DFT results

When a Li_Ga-Ti_Ga pair in beta-gallium(III) oxide (charge +1, spin 1, on the Ga site with 4 O at a mean 1.84 Å and the Ga site with 6 O at a mean 2.00 Å, about C1 symmetry, nucleus: Ga with 4 O at 1.82 to 1.89 Å, 4.73 Å from the atom with the most spin) is calculated with HSE06 (remark: the isotropic part lacks core polarization), the ⁶⁹Ga A-tensor eigenvalue of least magnitude is -37.7 MHz, the middle principal value of A(⁶⁹Ga) by magnitude is -39.4 MHz and the largest-magnitude principal value of the ⁶⁹Ga hyperfine tensor is -40.3 MHz. When a Mn_Ga-Fᵢ pair in wurtzite gallium(III) nitride (charge -1, spin 2, about Cs symmetry, nucleus: Ga with 4 N at 1.89 to 1.96 Å, 3.22 Å from the atom with the most spin, mean of 2 alike) is calculated with HSE06 (remark: the isotropic part lacks core polarization), the ⁶⁹Ga A-tensor eigenvalue of least magnitude is 8.12 MHz, the middle principal value of A(⁶⁹Ga) by magnitude is 9.08 MHz and the largest-magnitude principal value of the ⁶⁹Ga hyperfine tensor is 10.6 MHz.